InAl2P3 in Cc, No. 9 / GFN1-xTB (tight binding) / bulk modulus B: 69 GPa
RbCrSnSe4 in Pm, Ga substituting for Sn, 1 in 4 / PBEsol+DMFT / largest long-lived d-shell local moment in the paramagnetic state: 3.223 Bohr magnetons / max. d-shell μ_inst: 3.438 Bohr magnetons